Calculated properties

cubic CsGeCl₃ [Pm-3m, cubic] | HSE06@PBE | calculated E_g 1.7 eV
PtCu₃Al₆ [Pm, monoclinic], uniaxial [001] strain of -2% | DFT-LDA | near-Fermi-level density of states (DOS, window half-width ≈ 0.2 eV) 0.260 states/eV per atom
NiPtAg6Cu8 [Pm], +2.4% biaxial strain in the (010) plane, other dimensions held | DFT (PBEsol) (remark: doubtful) | elastic strain energy 15.22 meV per atom
GeSc₂Te₄, sheet, uniaxial Δa/a_0 = +2.4%, with a the shortest lattice vector | WC | reciprocal of the direction-averaged inverse hole effective mass 0.235 m_0
Ba2RuTaO6 [P4/mmm] | DFT (PBEsol) | near-Fermi-level density of states (DOS, window half-width ≈ 0.2 eV) 0.306 states/eV per atom | spin polarisation in the vicinity of the Fermi level -27.22 % | largest on-site spin moment 0.712 μB
GdZnTl [P6₃/mmc, hexagonal] | r2SCAN+D3(BJ)-ATM (remark: doubtful) | near-Fermi-level density of states (DOS, window half-width ≈ 0.2 eV) 0.391 states/eV per atom | spin polarisation in the vicinity of the Fermi level -6.73 %
W3AlC2 [P63/mmc], +3.38% shear strain between [11-20] and [0001] | DFT (PBEsol) | average distance from each atom to its closest neighbor 2.213 Å | d_min(C–first shell) 2.093 Å | maximum first-shell C–neighbour separation r_max 2.185 Å
ZrSiC₂ [R3m, rhombohedral], biaxially strained by +4.5% in the (0001) plane, cell otherwise fixed | DFT (PBEsol) | calculated direct band gap 1.132 eV
ordered Cd₀.₂₅Zn₀.₇₅S₀.₅Se₀.₅ [P3m1, trigonal], biaxially strained by -3.6% in the (0001) plane, cell otherwise fixed | DFT-LDA | reciprocal of the direction-averaged inverse hole effective mass 0.276 m_0
ordered SnS₀.₅Se₁.₅ [P-3m1, trigonal], at a pressure of 0.5 GPa | r2SCAN+D3(BJ) | calculated direct band gap 1.281 eV
ordered Ba₀.₅Sr₀.₅TiO₃ [P4/mmm, tetragonal], uniaxial [001] strain of -0.5% | r2SCAN+D3(BJ) (remark: doubtful) | reciprocal of the direction-averaged inverse hole effective mass 1.183 m_0
CaMgCuS₃ [P-6, hexagonal], uniaxial [0001] strain of +2% | DFT (PBE) | mean transverse strain ε_trans -0.297 %
Cr2O3 [R-3c], -3% biaxial strain in the (0001) plane | DFT (PBE) | net magnetic moment μ 0.0 μB per atom
ordered Hf₀.₁₂₅Zr₀.₈₇₅N [C2/m, monoclinic], biaxially strained by -2.25% in the (001) plane, cell otherwise fixed | DFT (PBEsol) | near-Fermi-level density of states (DOS, window half-width ≈ 0.4 eV) 0.300 states/eV per atom | elastic strain energy 24.70 meV per atom | mean in-plane normal stress in the tension-positive convention -15.58 GPa
ZrSnSe₄, sheet | DFT (PBEsol) | cell parameter a 3.722 Å | b-axis length 6.673 Å | average distance from each atom to its closest neighbor 2.683 Å | vertical distance between the top and bottom atoms 3.193 Å
YSc2Ga3N6 [P3m1], at 9 GPa | DFT (PBEsol) | reciprocal of the direction-averaged inverse hole effective mass 0.639 m_0